rev-vdW-DF2 gives the saddle point for C migration into the W(100) surface (1.2 C atoms/nm², between its most stable site on the surface and that up to 2.15 Å deep) a maximum displacement of the host atoms of 0.99 Å and a host strain energy E_strain of 1.66 eV.
rev-vdW-DF2 gives hydrogen interstitial in the subsurface region of Pd(111) (the most weakly bound atom of an adsorbed layer of 10.1 H atoms/nm² (6 per cell), with the others left on the surface, most stable site 2.15 to 4.3 Å deep) a maximum host-atom displacement induced by all H atoms in the cell of 0.10 Å and a substrate distortion energy E_dist per cell from all hydrogen atoms combined of 0.11 eV.